PET-OMat-S (machine-learned potential) run on intermetallic Ti₄VGa₃ (I4/mcm, #140) finished: lowest zone-center optical phonon frequency (negative if imaginary) = 91.28 1/cm
HSE06 run on C₂Hf₃N₅Nb₄ (P1, #1), P_N defect (site 3 of 5), 1 in 10 finished: substitutional energy = 3.07 eV
PBEsol run on intermetallic Co₇Ga (Fm3̄m, #225) finished: near-Fermi-level density of states (DOS, window half-width ≈ 0.4 eV) = 1.398 states/eV per atom, spin polarisation in the vicinity of the Fermi level = -54.60 %, maximum atom-resolved spin moment = 1.507 μB
HSE06 run on PdSnS (palladium tin sulfide) (Pca2₁, #29) finished: calculated widest DOS gap near the Fermi level E_F = 0.359 eV, calculated E_LUMO − E_HOMO = 0.359 eV
PBEsol run on Sc2HfIn (P4/mmm), (110) surface, 6.9 Å film finished: electron work function = 3.81 eV
HSE06 run on intermetallic HfZr₂Cu (P4/mmm, #123), (110)-oriented surface, 8.9 Å film finished: near-Fermi-level density of states (DOS, window half-width ≈ 0.2 eV) = 0.941 states/eV per atom
HSE06 run on BaVRuO₆ (barium vanadium ruthenium oxide) (P312, #149), (112̄0)-oriented surface, 5.1 Å film (remark: not the ground state) finished: conduction band minimum below the vacuum level = 4.12 eV
vdW-DF run on SrPdAgAs2 (P4/nmm), (100) surface, 6.6 Å film finished: near-Fermi-level density of states (DOS, window half-width ≈ 0.2 eV) = 0.710 states/eV per atom
HSE06 run on ZrNi2Ge3 (I4/mmm), Sn substituting for Ge (7-fold site), 1 in 12 finished: near-Fermi-level density of states (DOS, window half-width ≈ 0.4 eV) = 0.268 states/eV per atom
r²SCAN run on A15 IrV₃, Co_Ir defect, 1 in 8 finished: cell parameter a = 4.741 Å, ⟨d_NN⟩ (dopant site, 12-fold coordination) = 2.619 Å, change in average atomic volume = -0.965 %
HSE06 run on Br₂Cl₄PtTl₂ (I4/mmm, #139), Bi_Pt defect, 1 in 4 (remark: doubtful: it includes the strain energy of another functional's geometry) finished: substitutional energy = 0.01 eV
PBEsol run on intermetallic FePt₅Zn₄ (P4/mmm, #123), (110)-oriented surface, 7.9 Å film finished: surface formation energy = 2.01 J/m²
HSE06 run on intermetallic Rh₂ZnIn₂ (P4/mbm, #127) (remark: doubtful: it includes the strain energy of another functional's geometry) finished: formation enthalpy = -0.55 eV/atom
HSE06 run on Sr₂IrBiO₆ (strontium iridium bismuth oxide) (P1̄, #2) (remark: not the ground state) finished: net magnetization = 0.20 Bohr magnetons per atom
PBEsol run on Rb₂BaCd₂Se₄ (rubidium barium cadmium selenide) (C2/m, #12) finished: conduction-band effective mass = 0.21 m_e
MS-PBEl run on intermetallic CrCuAl (P4/nmm, #129) finished: near-Fermi-level density of states (DOS, window half-width ≈ 0.2 eV) = 0.341 states/eV per atom